Simulation summary

DFT-HSE06 predicts that ordered Mg$_{0.5}$Hg$_{0.5}$Se (space group R3m, #160) has a calculated band gap E$_{g}$ of 1.11 eV. DFT-HSE06 predicts that Zr$_{5}$Ta (space group P-62m, #189) has a calculated band gap E$_{g}$ of 0.00 eV. DFT (LDA) predicts that Ti2CoPtSi2 (space group R3m) has a calculated band gap E$_{g}$ of 0.00 eV. DD-r2SCANH predicts that C$_{6}$H$_{8}$In$_{2}$O$_{4}$ (space group P-1, #2) has a calculated band gap E$_{g}$ of 5.38 eV.